At the r2SCAN+D3(BJ) level, an atomically thin sheet of ScTaS4 in P2/m (1-layer) shows an ionization energy of 6.37 eV.